Simulation summary

The reaction Co(CO)3(NO) → Co(CO)2(NO)* + CO (neutral ligand's displacement) on α-cristobalite SiO2(101) with 4.9 single silanols per nm² (1.63 nm² cell) was studied in RPBE//r2SCAN+rVV10 (remark: not checked against measurements), where its E<sub>a</sub> from the adsorbed state equals 1.44 eV, its transition-state energy relative to the separated reactants equals 1.72 eV, its reverse reaction barrier relative to the adsorbed product state equals 0.17 eV and its overall reaction barrier, maximum energy rise from any state to a subsequent state, including product desorption equals 1.72 eV. The fluorine–vacancy complex (F<sub>O</sub>–V<sub>Ga</sub>) in β-Ga<sub>2</sub>O<sub>3</sub> [C2/m] (4 O around the Ga site (mean 1.84 Å) and 3 Ga around the O site (mean 1.91 Å), M = 1 μ_B for charge -1, 0 μ_B for charge -2, charge -2 in its metastable form) was studied in r2SCAN (remark: such barriers missed their lab check, and real ones can be far lower), where its ΔE<sub>b</sub> for electron capture, q = -1 (classical, from potential energy curves along the configuration coordinate) equals 0.05 eV and its Marcus electron-capture barrier, q = -1 equals 0.10 eV.